When substitutional Y on the Bi site in anti-ThCr2Si2-type La$_2$BiO$_2$ (substitution level 1/5) is calculated with r2SCAN, the average distance from the dopant site to its 20 nearest neighbors is 3.894 Å and the change in average atomic volume is 5.252 %.